compound & symmetry & system & theory & remark & density of states within about 0.2 eV of the Fermi energy [states/eV per atom] \\
\hline
tetragonal GeKO$_3$ & P4mm & with the lattice vectors of KSnO$_3$ & DFT-HSE06 & doubtful: the average over energy may be far from the value at the Fermi level itself, and can even change the other way & 0.941 \\